Simulation summary

GAM predicts that K₂H₂TeS (space group Cm, no. 8) (remark: doubtful) has an enthalpy of mixing ΔH_mix from the P1 end members KHTe and KHS of 10.49 meV/atom.